Simulation summary

crystal & space group & case & functional & quadrupolar splitting for Ir [mm/s] & electric field gradient V_zz at Ir [×10²¹ V/m²] & Ir-site field-gradient asymmetry parameter \\
\hline
IrHBr4 & C2/c & 193Ir Mössbauer spectrum & r2SCAN+rVV10 & 0.73 & 4.72 & 0.16 \\